Calculated properties

At the r2SCAN level, RbNaMg2P2 in No. 99 shows an εs of 12.3.
According to PBEsol, NaAlSe2 in No. 122 has an εs of 8.5.